We ran DFT-LDA on Ca2PBr [#166] and found that its bulk elastic modulus is 43 GPa.
We ran HSE03+SOC on MoW2 [Cmme] and found that its DOS near EF (about ±0.2 eV) is 0.359 states/eV per atom.
We ran DFT-LDA on InGaAs2 [#8] (biaxially strained by -0.75% in the (001) plane) and found that its cell volume per atom is 24.6 Å^3/atom.
We ran MACE-MPA-0+D3(BJ) (machine-learned potential) on Ba2SrW2O9 [#166] and found that its cell volume per atom is 14.2 Å^3/atom.
We ran DFT-LDA on Ti2ZrS4Se2 [P3m1] and found that its DOS near EF (about ±0.2 eV) is 0.258 states/eV per atom.
We ran PBEsol+SOC on BaCd2CuO4 [#38] and found that its computed band gap is 0.00 eV.
When MgCdGe2P3As [#1] (under uniaxial strain of +4.5% in the [010] direction, other dimensions fixed) is calculated with HSE, the computed direct band gap is 1.549 eV.
We ran GGA-PBEsol on NbTiCN [#187] and found that its bulk elastic modulus is 284 GPa.
When Mo5Pt [#65] is calculated with r²SCAN, the wavenumber of the lowest-lying optical phonon at the Brillouin zone centre (negative if imaginary) is 55.47 cm⁻¹.
We ran HSE on In5NSb4 [#82] and found that its ΔHf is -0.07 eV per atom.
When Ga2Al2BSb5 [#160] is calculated with TASK, the DOS near EF (about ±0.2 eV) is 0.026 states/eV per atom.
When Na2CdSnS4 [I-4] is calculated with WC (remark: doubtful: it includes the strain energy of another functional's geometry), the ΔHf is -0.79 eV per atom.
We ran r²SCAN on InScAl6N8 [P3m1] and found that its electron effective mass is 0.53 m_0.
We ran r²SCAN on ZrCrAu8 [#83] (keeping the ZrTiAu8 lattice) and found that its mean nearest-neighbour distance is 2.870 Å and its average distance from the Cr site to its 12 nearest neighbors is 2.890 Å.
We ran rVV10 on TaGa2F8 [#12] (remark: without LO-TO splitting) and found that its maximum zone-center phonon frequency (no LO-TO splitting) is 675 cm⁻¹.
We ran rev-vdW-DF2 on BaZrAsPO8 [Cm] (remark: doubtful) and found that its electron effective mass is 1.72 m_0.